DFT results

Task: estimate the r²SCAN, of the electrons alone, at long wavelengths result for Ac2MgSiO6 (space group Fm-3m, #225).
Answer: refractive index 2.028 and birefringence 0.000

Q: What does r²SCAN, of the electrons alone give for Cs3AgS2 (space group R-3c, #167)?
A: The refractive index is 1.859 and the birefringence is 0.165.

Q: What does PBEsol, of the electrons alone give for RbPdF3 (space group Pm-3m, #221)?
A: The refractive index is 4.823 and the birefringence is 0.000.

Task: estimate the r²SCAN, of the electrons alone, at long wavelengths result for K35F39 (space group P2/m, #10).
Answer: refractive index 1.401 and birefringence 0.099

Q: What does r²SCAN, of the electrons alone, at long wavelengths give for CdBe4Te5 (space group I-4, #82)?
A: The refractive index is 2.667 and the birefringence is 0.014.

When As2SeS2 (amorphous) is measured, the refractive index is 2.55 (at 1550 nm).
Q: What does r²SCAN, of the electrons alone, at long wavelengths give for As2SeS2 (space group Cmc2_1, #36)?
A: The refractive index is 2.683 and the birefringence is 0.341.

Experiment gives BeF2 (amorphous) a refractive index of 1.3 (at 1-1.5 um wavelength).
Q: What does r²SCAN, of the electrons alone give for BeF2 (space group I-4m2, #119)?
A: The refractive index is 1.202 and the birefringence is 0.003.

Q: What does PBEsol+U, of the electrons alone, at long wavelengths give for Sr4Fe3ZrO12 (space group R-3, #148)?
A: The refractive index is 3.271 and the birefringence is 0.005.

Q: What does r²SCAN, of the electrons alone, at long wavelengths give for As2TeSe2 (space group Cmc21)?
A: The refractive index is 3.254 and the birefringence is 0.374.

Task: estimate the r²SCAN, of the electrons alone result for RbNa2As (space group Fm-3m, #225).
Answer: refractive index 2.583 and birefringence 0.000

Task: estimate the r²SCAN, of the electrons alone, at long wavelengths result for CsKPtP2 (space group Cmcm, #63).
Answer: refractive index 2.615 and birefringence 0.885

Q: What does PBEsol+U, of the electrons alone, at long wavelengths give for LiMnVCl6 (space group P312) (remark: relaxed again to a c axis 8% longer than its try's)?
A: The refractive index is 1.827 and the birefringence is 0.264.